DFT results

Compound; Symmetry; Theory; ρ × λ (worst axis) [×10⁻¹⁶ Ω m²]
In4PdRhSr2; Amm2; DFT-r2SCAN; 22.8
ScNiPd; C2/m; DFT-r2SCAN; 20.8
Zn2Mg3La2; C2/m; DFT-r2SCAN; 27.3
NiCu4Zn3; Immm; DFT-r2SCAN; 13.0
Ta3Ti2Si4; P2_1/c; DFT-r2SCAN; 24.1
Pd2RhY3; Cmmm; DFT-r2SCAN; 12.2
In6CuCa; P4/mmm; DFT-r2SCAN; 20.5
Sc4C2SbTe; P-6m2; DFT-r2SCAN; 636